Crystal, Space group, Case, Functional, Remark, Result
Rh, Fm-3m, "free-standing 0.27 nm thick (110) film, 2 atomic layers, 300 K, current along [001]", PBEsol on rescaled r2SCAN geometries, not checked against measurements, ballistic conductance normalised to width 4.99 G₀/nm; ballistic Landauer conductance per cross-sectional area G/A 1.45 ×10¹⁵ S/m²; ballistic conductance per unit area relative to bulk 0.604; σ/σ_bulk (same constant τ) 0.307
PtSi, Pnma, "free-standing 0.72 nm thick (010) film, 4 atomic layers, 300 K, current along [001]", PBEsol + non-self-consistent spin-orbit coupling on rescaled r2SCAN geometries, not checked against measurements, G_ball/W (ΔEF = -0.2 eV) 2.91 G₀/nm; G_ball/W (ΔEF = -0.1 eV) 3.21 G₀/nm; G_ball/W (ΔEF = +0.1 eV) 3.19 G₀/nm; G_ball/W (ΔEF = +0.2 eV) 3.09 G₀/nm
IrAl, "Pm3̄m, No. 221", "isolated 1.91 nm thick (110) slab, 9 atomic layers, 300 K, current along [001]", r2SCAN, not checked against measurements, G_ball/W (ΔEF = -0.2 eV) 13.1 G₀/nm; G_ball/W (ΔEF = -0.1 eV) 12.5 G₀/nm; G_ball/W (ΔEF = +0.1 eV) 11.7 G₀/nm; G_ball/W (ΔEF = +0.2 eV) 10.9 G₀/nm
Cu, "Fm3̄m, No. 225", "isolated 0.89 nm thick (100) slab, 5 atomic layers, 300 K, current along [011]", RPBE on rescaled r2SCAN geometries, not checked against measurements, ballistic conductance normalised to width 12.6 G₀/nm; ballistic Landauer conductance per cross-sectional area G/A 1.07 ×10¹⁵ S/m²; ballistic conductance per unit area relative to bulk 0.954; σ/σ_bulk (same constant τ) 0.884
ZrN, "Fm3̄m, No. 225", "isolated 0.92 nm thick (100) slab, 4 atomic layers, 300 K, current along [011]", PBEsol on rescaled r2SCAN geometries, not checked against measurements, G_ball/W (ΔEF = -0.2 eV) 11.3 G₀/nm; G_ball/W (ΔEF = -0.1 eV) 12.3 G₀/nm; G_ball/W (ΔEF = +0.1 eV) 13.4 G₀/nm; G_ball/W (ΔEF = +0.2 eV) 14.0 G₀/nm
RuSi, "Pm3̄m, No. 221", "isolated 0.44 nm thick (100) slab, 3 atomic layers, both faces Si-terminated, 300 K, current along [010]", PBEsol on rescaled r2SCAN geometries, not checked against measurements, G_ball/W (ΔEF = -0.2 eV) 4.78 G₀/nm; G_ball/W (ΔEF = -0.1 eV) 4.91 G₀/nm; G_ball/W (ΔEF = +0.1 eV) 5.46 G₀/nm; G_ball/W (ΔEF = +0.2 eV) 5.89 G₀/nm
Au, "Fm3̄m, No. 225", "isolated 1.91 nm thick (111) slab, 8 atomic layers, 300 K, current along [10-1]", PBEsol + non-self-consistent spin-orbit coupling on rescaled r2SCAN geometries, not checked against measurements, G_ball/W (ΔEF = -0.2 eV) 22.0 G₀/nm; G_ball/W (ΔEF = -0.1 eV) 22.4 G₀/nm; G_ball/W (ΔEF = +0.1 eV) 23.1 G₀/nm; G_ball/W (ΔEF = +0.2 eV) 23.0 G₀/nm
Ir, "Fm3̄m, No. 225", "isolated 1.16 nm thick (100) slab, 6 atomic layers, 300 K, current along [001]", RPBE on rescaled r2SCAN geometries, not checked against measurements, G_ball/W (ΔEF = -0.2 eV) 26.6 G₀/nm; G_ball/W (ΔEF = -0.1 eV) 26.6 G₀/nm; G_ball/W (ΔEF = +0.1 eV) 24.4 G₀/nm; G_ball/W (ΔEF = +0.2 eV) 24.7 G₀/nm
TiSi2, Fddd, "free-standing 1.07 nm thick (001) film, with a the shortest axis and c the longest, 5 atomic layers, with 5.1 O atoms/nm² adsorbed in an ordered layer on the top face, 300 K, current along [100]", r2SCAN, not checked against measurements, G_ball/W (ΔEF = -0.2 eV) 5.94 G₀/nm; G_ball/W (ΔEF = -0.1 eV) 6.26 G₀/nm; G_ball/W (ΔEF = +0.1 eV) 6.60 G₀/nm; G_ball/W (ΔEF = +0.2 eV) 7.41 G₀/nm
Pt, "Fm3̄m, No. 225", "isolated 1.11 nm thick (110) slab, 8 atomic layers, 300 K, current along [001]", PBEsol + non-self-consistent spin-orbit coupling, not checked against measurements, ballistic conductance normalised to width 12.9 G₀/nm; ballistic Landauer conductance per cross-sectional area G/A 0.901 ×10¹⁵ S/m²; ballistic conductance per unit area relative to bulk 0.512; σ/σ_bulk (same constant τ) 0.263
RuAl, "Pm3̄m, No. 221", "isolated 0.75 nm thick (100) slab, 5 atomic layers, both faces Al-terminated, with 5.6 N atoms/nm² adsorbed in an ordered layer on the top face, 300 K, current along [010]", PBEsol on rescaled r2SCAN geometries, not checked against measurements, G_ball/W (ΔEF = -0.2 eV) 8.02 G₀/nm; G_ball/W (ΔEF = -0.1 eV) 7.23 G₀/nm; G_ball/W (ΔEF = +0.1 eV) 6.22 G₀/nm; G_ball/W (ΔEF = +0.2 eV) 5.52 G₀/nm
TiSi, Pnma, "free-standing 0.75 nm thick (001) film, 12 atomic layers, both faces Si/Ti-terminated and cut 1.13 Å above the next Si/Ti layer, 300 K, current along [010]", RPBE on rescaled r2SCAN geometries, not checked against measurements; very sensitive to the Fermi level, ballistic conductance normalised to width 2.96 G₀/nm; ballistic Landauer conductance per cross-sectional area G/A 0.304 ×10¹⁵ S/m²; ballistic conductance per unit area relative to bulk 1.20; σ/σ_bulk (same constant τ) 0.753
CuAl₂, "I4/mcm, No. 140", "isolated 2.26 nm thick (110) slab, 21 atomic layers, both faces Al-terminated and cut 1.35 Å above the next Al layer, 300 K, current along [001]", r2SCAN, not checked against measurements, ballistic conductance normalised to width 24.0 G₀/nm; ballistic Landauer conductance per cross-sectional area G/A 0.821 ×10¹⁵ S/m²; ballistic conductance per unit area relative to bulk 0.736; σ/σ_bulk (same constant τ) 0.574
Cu3Al, Pmmn, "free-standing 0.21 nm thick (100) film, with the a axis shorter than b, 1 atomic layer, 300 K, current along [001]", r2SCAN, not checked against measurements, G_ball/W (ΔEF = -0.2 eV) 3.81 G₀/nm; G_ball/W (ΔEF = -0.1 eV) 3.95 G₀/nm; G_ball/W (ΔEF = +0.1 eV) 4.23 G₀/nm; G_ball/W (ΔEF = +0.2 eV) 4.25 G₀/nm
Mo, Im-3m, "free-standing 1.12 nm thick (110) film, 5 atomic layers, 300 K, current along [1-1-1]", PBEsol + non-self-consistent spin-orbit coupling on rescaled r2SCAN geometries, not checked against measurements, G_ball/W (ΔEF = -0.2 eV) 18.9 G₀/nm; G_ball/W (ΔEF = -0.1 eV) 19.1 G₀/nm; G_ball/W (ΔEF = +0.1 eV) 22.5 G₀/nm; G_ball/W (ΔEF = +0.2 eV) 25.3 G₀/nm
Ru, "P6₃/mmc, No. 194", "isolated 0.7 nm thick (101̄0) slab, 6 atomic layers, both faces Ru-terminated and cut 0.78 Å above the next layer, with 8.7 Cl atoms/nm² adsorbed in an ordered layer on the top face, 300 K, current along [0001]", PBEsol on rescaled r2SCAN geometries, not checked against measurements; functionals differ widely on its moments; the adsorbed atoms are so close that they probably repel and overlap, G_ball/W (ΔEF = -0.2 eV) 9.33 G₀/nm; G_ball/W (ΔEF = -0.1 eV) 10.0 G₀/nm; G_ball/W (ΔEF = +0.1 eV) 7.85 G₀/nm; G_ball/W (ΔEF = +0.2 eV) 8.40 G₀/nm
NiAl, "Pm3̄m, No. 221", "isolated 1.21 nm thick (110) slab, 6 atomic layers, with 8.6 Cl atoms/nm² adsorbed in an ordered layer on the top face, 300 K, current along [1-10]", r2SCAN, not checked against measurements; the adsorbed atoms are so close that they probably repel and overlap, ballistic conductance normalised to width 10.5 G₀/nm; ballistic Landauer conductance per cross-sectional area G/A 0.669 ×10¹⁵ S/m²; ballistic conductance per unit area relative to bulk 0.651; σ/σ_bulk (same constant τ) 0.480; ballistic conductance normalized to the clean-film value in the same crystallographic direction 0.765
MoSi₂, "I4/mmm, No. 139", "isolated 1.17 nm thick (001) slab, 9 atomic layers, both faces Si-terminated and cut 1.29 Å above the next Mo layer, with 9.7 Cl atoms/nm² adsorbed in an ordered layer on the top face, 300 K, current along [010]", RPBE on rescaled r2SCAN geometries, not checked against measurements; the adsorbed atoms are so close that they probably repel and overlap, G_ball/W (ΔEF = -0.2 eV) 6.06 G₀/nm; G_ball/W (ΔEF = -0.1 eV) 5.38 G₀/nm; G_ball/W (ΔEF = +0.1 eV) 5.80 G₀/nm; G_ball/W (ΔEF = +0.2 eV) 6.05 G₀/nm
IrSi, Pnma, "free-standing 0.42 nm thick (101) film, 6 atomic layers, both faces Ir-terminated and cut 0.21 Å above the next Si layer, 300 K, current along [010]", RPBE on rescaled r2SCAN geometries, not checked against measurements; partly reconstructed from the ideal cut, G_ball/W (ΔEF = -0.2 eV) 3.48 G₀/nm; G_ball/W (ΔEF = -0.1 eV) 3.47 G₀/nm; G_ball/W (ΔEF = +0.1 eV) 2.85 G₀/nm; G_ball/W (ΔEF = +0.2 eV) 3.22 G₀/nm
PtAl, "P2₁3, No. 198", "isolated 2.19 nm thick (100) slab, 18 atomic layers, both faces Al/Pt-terminated and cut 0.92 Å above the next Al/Pt layer, 300 K, current along the less conductive in-plane <100> axis", PBEsol on rescaled r2SCAN geometries, not checked against measurements, ballistic conductance normalised to width 5.49 G₀/nm; ballistic Landauer conductance per cross-sectional area G/A 0.194 ×10¹⁵ S/m²; ballistic conductance per unit area relative to bulk 0.930; σ/σ_bulk (same constant τ) 0.865
RhAl, "Pm3̄m, No. 221", "isolated 0.77 nm thick (111) slab, 9 atomic layers, both faces Al-terminated, 300 K, current along [10-1]", PBEsol on rescaled r2SCAN geometries, not checked against measurements, G_ball/W (ΔEF = -0.2 eV) 6.19 G₀/nm; G_ball/W (ΔEF = -0.1 eV) 5.73 G₀/nm; G_ball/W (ΔEF = +0.1 eV) 5.84 G₀/nm; G_ball/W (ΔEF = +0.2 eV) 6.21 G₀/nm
CoSi₂, "Fm3̄m, No. 225", "isolated 1.24 nm thick (100) slab, 9 atomic layers, both faces Si-terminated, with 7.1 Cl atoms/nm² adsorbed in an ordered layer on the top face, 300 K, current along [011]", PBEsol on rescaled r2SCAN geometries, not checked against measurements, G_ball/W (ΔEF = -0.2 eV) 13.0 G₀/nm; G_ball/W (ΔEF = -0.1 eV) 12.5 G₀/nm; G_ball/W (ΔEF = +0.1 eV) 12.4 G₀/nm; G_ball/W (ΔEF = +0.2 eV) 11.1 G₀/nm
Mo₃Si, "Pm3̄n, No. 223", "isolated 0.43 nm thick (110) slab, 5 atomic layers, both faces Si-terminated, 300 K, current along [1-10]", RPBE on rescaled r2SCAN geometries, not checked against measurements, ballistic conductance normalised to width 4.33 G₀/nm; ballistic Landauer conductance per cross-sectional area G/A 0.771 ×10¹⁵ S/m²; ballistic conductance per unit area relative to bulk 1.01; σ/σ_bulk (same constant τ) 0.752
W, "Im3̄m, No. 229", "isolated 2.92 nm thick (110) slab, 13 atomic layers, 300 K, current along [001]", r2SCAN, not checked against measurements, ballistic conductance normalised to width 36.7 G₀/nm; ballistic Landauer conductance per cross-sectional area G/A 0.975 ×10¹⁵ S/m²; ballistic conductance per unit area relative to bulk 1.11; σ/σ_bulk (same constant τ) 0.985